First-principles data

At the rev-vdW-DF2 with HSE06 band edges level, lead incorporated on the cadmium sublattice (Pb$_\text{Cd}$) in sphalerite-type cadmium(II) telluride (using elemental reference phases for the atomic chemical potentials) (remark: not checked against measurements) shows a formation energy for E$_F$ in the middle of the band gap of 0.96 eV and a lowest-formation-energy charge state at midgap of 0.00 e.

At the rev-vdW-DF2 with HSE06 band edges level, Nb on Ge's site in diamond-cubic Ge (space group Fd-3m) (with the pure elements as reservoirs) (remark: an unsure finite-size correction; not checked against measurements) shows a formation energy for E$_F$ in the middle of the band gap of 2.84 eV and a lowest-formation-energy charge state at midgap of -1 e.

According to rev-vdW-DF2 with HSE06 band edges, an interstitial silicon atom (Si$_\text{i}$) in MgZn$_7$Se$_8$ (space group F-43m) (ordered alloy, chemical potentials referenced to the elemental phases) (remark: a lower state may be missing; not checked against measurements) has a formation energy for E$_F$ in the middle of the band gap of 3.25 eV and a lowest-formation-energy charge state at midgap of 2 e.

At the r2SCAN with HSE06 band edges + a polaron self-interaction correction level, K on Ge's site in rutile GeO2 (space group P42/mnm) (with the pure elements as reservoirs) (remark: not converged with the cell's size; not checked against measurements) shows a formation energy for E$_F$ in the middle of the band gap of 9.78 eV and a lowest-formation-energy charge state at midgap of -2 e.